Simulation summary

Rb3SbSe4 (No. 217) by r²SCAN => formation energy per atom -1.0 eV atom⁻¹
HgZn3S2Se2 (No. 6), under uniaxial strain of +1% in the [100] direction by Stillinger-Weber (force field) => wavenumber of the lowest-lying optical phonon at the Brillouin zone centre (negative if imaginary) 65.29 cm-1
CsRbHCl (No. 160), +0.8% (0001) biaxial strain by GGA-PBEsol => wavenumber of the lowest-lying optical phonon at the Brillouin zone centre (negative if imaginary) 49.86 cm-1
TiW2NbC4 (Pmm2) by HSE => theoretical energy band gap 0.0 eV
SiGe3O8 (No. 81) by HSE => volume per atom 16 Å³/atom
AuAgIn (No. 216) by BEEF-vdW => electronic DOS in a window of about ±0.2 eV centered on the Fermi energy 0.430 states/eV per atom, mean carrier speed at the Fermi energy 10.01 10⁵ m/s
Ca2AgO6I (No. 146), [1-100] axis strained by +4.5%, remaining dimensions unchanged by r²SCAN => ε(0) 10
SrCaAu2Al2 (No. 164) by HSE (remark: without LO-TO splitting) => highest-frequency Γ mode without LO–TO splitting 272 cm-1